Calculated properties

Formula  Space group  Functional  Result
monoclinic wolframite ScNbO4  -  r²SCAN  mean bond length at the Sc site for 6-fold coordination 2.125 Å
YSc5Se3S3  No. 8  r²SCAN  mean bond length at the Sc site for 6-fold coordination 2.699 Å; mean bond length at the Y site for 6-fold coordination 2.750 Å
LuSc2Sn3O6  No. 12  r²SCAN  mean bond length at the Sc site for 6-fold coordination 2.130 Å; mean bond length at the Lu site for 6-fold coordination 2.216 Å
LuScIn4S8  No. 12  r²SCAN  mean bond length at the Sc site for 6-fold coordination 2.620 Å; mean bond length at the Lu site for 6-fold coordination 2.680 Å